A film, in (110) orientation, of platinum germanide PtGe2 (ca. 11 Å thick, outermost platinum exchanged for palladium) was studied in GGA-PBEsol, where its density of states within about 0.2 eV of the Fermi level equals 0.359 states/eV per atom.
Within r2SCAN-L, Pb replacing Ag in barium silver oxide Ba2AgO3 [Immm] (Pb doping level: 11.1%) is found to have a density of states within about 0.4 eV of the Fermi level of 0.112 states/eV per atom.
Hf2CN [R3m] was studied in optB88-vdW, where its density of states within about 0.4 eV of the Fermi level equals 0.337 states/eV per atom.
A freestanding sheet of lithium zinc chloride LiZnCl3 [Cmc21] (layer count 1) was studied in vdW-DF3-opt2, where its electron affinity equals 3.38 eV.
Within GGA-PBEsol, the W-Cr-Fe-Al compound WCrFeAl [F-43m] is found to have a lowest optical phonon at the zone centre (negative if imaginary) of 172.1 cm⁻¹.
A neutral Nb vacancy defect in a sheet of tantalum niobium silver sulfide TaNbAgS4 (28-atom cell, μ_i = μ_i(pure element)) was studied in r2SCAN+SOC, where its defect formation energy equals 4.90 eV.
Al6PAs5 [C222] was studied in DD-RSH-CAM, where its calculated widest gap near the Fermi level equals 2.180 eV and its calculated gap between filled and empty levels equals 2.180 eV.
Within HSE, the (10-10) surface plane of zirconium aluminum phosphide Zr6Al2P [P-62m] (thickness t = 19.5 Å) is found to have a work function of 3.66 eV.